DFT results

Calculations on PbSe2O5 (P2_1/c, No. 14) (-1.5% uniaxial strain along [010]) with HSE06@PBE yield a theoretical band gap of 4.46 eV. With WC, we obtain for CuAu-ordered InGaP2 (P-4m2) a theoretical band gap of 0.94 eV. In experiments on InGaP2 (phase not stated), the band gap is 1.83 eV (p-type layer in tandem cell). With AM05, we obtain for calcite-type GaBO3 a theoretical band gap of 4.26 eV. Calculations on MnS (manganese sulfide) (Fm-3m, No. 225) with HSEsol (remark: not the ground state) yield a theoretical band gap of 0.00 eV.